Calculated properties

| formula | case | functional | remark | transition barrier between opposite polarization states [meV per 4-atom cell] |
|---|---|---|---|---|
| monolayer of GeSe isostructural with SnS | at +2% strain along the zigzag axis with the other axis held, uniform polarization reversal at fixed lattice | HSE06 on r2SCAN+rVV10 geometries | not checked against measurements; not at this method's own saddle | 349.64 |